Computed values

When ErNiSn (Pnma) is calculated with r²SCAN, the Sn 5p electron count per atom (filled states) is 3.1 and the EF-referenced center of mass of the occupied Sn 5p partial DOS is -2.81 eV.

When monoclinic Ni1 P1 Sc1 (P21/m) is calculated with r²SCAN, the Sc 3d electron count per atom (filled states) is 2.0, the EF-referenced center of mass of the occupied Sc 3d partial DOS is -3.04 eV, the Ni 3d electron count per atom (filled states) is 8.9, the EF-referenced center of mass of the occupied Ni 3d partial DOS is -2.40 eV, the P 3p electron count per atom (filled states) is 4.0 and the EF-referenced center of mass of the occupied P 3p partial DOS is -4.72 eV.

When CsMnTiBr6 (C2) is calculated with r2SCAN+U+rVV10, the Cs 5p electron count per atom (filled states) is 6.0, the barycentre of the filled part of the Cs 5p band referenced to the valence band edge Ev is -7.67 eV, the Mn 3d electron count per atom (filled states) is 5.2, the barycentre of the filled part of the Mn 3d band referenced to the valence band edge Ev is -3.57 eV, the Ti 3d electron count per atom (filled states) is 2.4 and the barycentre of the filled part of the Ti 3d band referenced to the valence band edge Ev is -2.08 eV.

We ran r²SCAN on tetragonal Ga3 Pu5 (I4/mcm) and found that its Ga 4p electron count per atom (filled states) is 1.8 and its EF-referenced center of mass of the occupied Ga 4p partial DOS is -1.58 eV.

We ran r²SCAN on cubic Ag1 Pt6 Sb1 (Fm-3m) and found that its Sb 5p electron count per atom (filled states) is 2.9 and its EF-referenced center of mass of the occupied Sb 5p partial DOS is -6.10 eV.

We ran r²SCAN on monoclinic Cu3 Pt4 Ti2 (C2/m) and found that its Ti 3d electron count per atom (filled states) is 2.8, its EF-referenced center of mass of the occupied Ti 3d partial DOS is -2.66 eV, its Pt 5d electron count per atom (filled states) is 9.0, its EF-referenced center of mass of the occupied Pt 5d partial DOS is -3.82 eV, its Cu 3d electron count per atom (filled states) is 9.7 and its EF-referenced center of mass of the occupied Cu 3d partial DOS is -2.88 eV.

We ran r²SCAN on orthorhombic Fe1 Mo1 P1 (Pnma) and found that its Mo 4d electron count per atom (filled states) is 5.4, its EF-referenced center of mass of the occupied Mo 4d partial DOS is -3.21 eV, its Fe 3d electron count per atom (filled states) is 7.0, its EF-referenced center of mass of the occupied Fe 3d partial DOS is -2.13 eV, its P 3p electron count per atom (filled states) is 3.5 and its EF-referenced center of mass of the occupied P 3p partial DOS is -5.79 eV.

When trigonal Hg1 Li1 Na1 O2 (P3m1) is calculated with r²SCAN, the Hg 5d electron count per atom (filled states) is 9.9, the barycentre of the filled part of the Hg 5d band referenced to the valence band edge Ev is -5.53 eV, the O 2p electron count per atom (filled states) is 5.2 and the barycentre of the filled part of the O 2p band referenced to the valence band edge Ev is -1.54 eV.

When Pd6Zn5In (Cmmm) is calculated with r²SCAN, the In 5p electron count per atom (filled states) is 2.6 and the EF-referenced center of mass of the occupied In 5p partial DOS is -3.91 eV.

When tetragonal Ga3 Ni1 Pt4 Sr2 (P-4m2) is calculated with r²SCAN, the Ni 3d electron count per atom (filled states) is 8.9, the EF-referenced center of mass of the occupied Ni 3d partial DOS is -1.41 eV, the Pt 5d electron count per atom (filled states) is 9.1, the EF-referenced center of mass of the occupied Pt 5d partial DOS is -3.60 eV, the Ga 4s electron count per atom (filled states) is 1.4 and the EF-referenced center of mass of the occupied Ga 4s partial DOS is -6.85 eV.

When orthorhombic As1 Ni1 Ti1 (Pnma) is calculated with r²SCAN, the As 4p electron count per atom (filled states) is 3.9 and the EF-referenced center of mass of the occupied As 4p partial DOS is -5.14 eV.

When rhombohedral Au6 N1 Sr12 (R-3) is calculated with r²SCAN, the Au 5d electron count per atom (filled states) is 9.9, the EF-referenced center of mass of the occupied Au 5d partial DOS is -4.85 eV, the N 2p electron count per atom (filled states) is 4.9 and the EF-referenced center of mass of the occupied N 2p partial DOS is -2.32 eV.

We ran r2SCAN+U on rhombohedral Co1 O24 P6 Ti4 (R-3) and found that its O 2p electron count per atom (filled states) is 5.0 and its barycentre of the filled part of the O 2p band referenced to the valence band edge Ev is -3.05 eV.

We ran r²SCAN on rhombohedral Au1 Ge4 Ni2 (R-3m) and found that its Ge 4p electron count per atom (filled states) is 2.7 and its EF-referenced center of mass of the occupied Ge 4p partial DOS is -4.15 eV.

When Sc2SnP (R-3m) is calculated with r²SCAN, the Sc 3d electron count per atom (filled states) is 1.9, the EF-referenced center of mass of the occupied Sc 3d partial DOS is -2.35 eV, the Sn 5s electron count per atom (filled states) is 1.5, the EF-referenced center of mass of the occupied Sn 5s partial DOS is -7.28 eV, the Sn 5p electron count per atom (filled states) is 3.0 and the EF-referenced center of mass of the occupied Sn 5p partial DOS is -2.14 eV.

We ran r2SCAN+U on tetragonal Am2 O6 Ti1 Zr1 (I4/m) and found that its Ti 3d electron count per atom (filled states) is 2.0, its EF-referenced center of mass of the occupied Ti 3d partial DOS is -5.68 eV, its O 2p electron count per atom (filled states) is 4.9 and its EF-referenced center of mass of the occupied O 2p partial DOS is -5.48 eV.

We ran r²SCAN on delta-TaN (Fm-3m) and found that its Ta 5d electron count per atom (filled states) is 3.4, its EF-referenced center of mass of the occupied Ta 5d partial DOS is -4.89 eV, its N 2p electron count per atom (filled states) is 4.2 and its EF-referenced center of mass of the occupied N 2p partial DOS is -7.11 eV.

We ran r2SCAN+U on monoclinic Ba1 Fe4 O7 Y1 (C2) and found that its O 2p electron count per atom (filled states) is 5.2 and its barycentre of the filled part of the O 2p band referenced to the valence band edge Ev is -4.03 eV.

When MoCrB (Pnma) is calculated with r²SCAN, the Mo 4d electron count per atom (filled states) is 5.1, the EF-referenced center of mass of the occupied Mo 4d partial DOS is -3.47 eV, the Cr 3d electron count per atom (filled states) is 5.1, the EF-referenced center of mass of the occupied Cr 3d partial DOS is -2.79 eV, the B 2p electron count per atom (filled states) is 2.5 and the EF-referenced center of mass of the occupied B 2p partial DOS is -4.15 eV.

When triclinic C8H8Cl2O4S (P-1) is calculated with r2SCAN+rVV10, the C 2p electron count per atom (filled states) is 2.5, the barycentre of the filled part of the C 2p band referenced to the valence band edge Ev is -5.43 eV, the H 1s electron count per atom (filled states) is 0.6, the barycentre of the filled part of the H 1s band referenced to the valence band edge Ev is -5.56 eV, the O 2p electron count per atom (filled states) is 4.5 and the barycentre of the filled part of the O 2p band referenced to the valence band edge Ev is -4.17 eV.

When tetragonal Co4 Fe1 (I4/m) is calculated with r²SCAN, the Fe 3d electron count per atom (filled states) is 6.7, the EF-referenced center of mass of the occupied Fe 3d partial DOS is -3.38 eV, the Co 3d electron count per atom (filled states) is 7.7 and the EF-referenced center of mass of the occupied Co 3d partial DOS is -3.20 eV.

When triclinic Mg2 O6 Sn1 V1 (P1) is calculated with r2SCAN+U, the Sn 5s electron count per atom (filled states) is 0.6, the barycentre of the filled part of the Sn 5s band referenced to the valence band edge Ev is -7.60 eV, the Sn 5p electron count per atom (filled states) is 0.9, the barycentre of the filled part of the Sn 5p band referenced to the valence band edge Ev is -5.14 eV, the V 3d electron count per atom (filled states) is 2.9 and the barycentre of the filled part of the V 3d band referenced to the valence band edge Ev is -3.43 eV.

When rhombohedral Pt1 Rh1 Te6 (R-3) is calculated with r2SCAN+rVV10, the Pt 5d electron count per atom (filled states) is 8.8, the EF-referenced center of mass of the occupied Pt 5d partial DOS is -4.35 eV, the Rh 4d electron count per atom (filled states) is 8.3, the EF-referenced center of mass of the occupied Rh 4d partial DOS is -3.19 eV, the Te 5s electron count per atom (filled states) is 1.9 and the EF-referenced center of mass of the occupied Te 5s partial DOS is -11.71 eV.

We ran r2SCAN+rVV10 on CsAgZnI4 (P21/m) and found that its Cs 5p electron count per atom (filled states) is 6.0, its barycentre of the filled part of the Cs 5p band referenced to the valence band edge Ev is -7.94 eV, its Ag 4d electron count per atom (filled states) is 9.9, its barycentre of the filled part of the Ag 4d band referenced to the valence band edge Ev is -2.63 eV, its Zn 3d electron count per atom (filled states) is 10 and its barycentre of the filled part of the Zn 3d band referenced to the valence band edge Ev is -6.48 eV.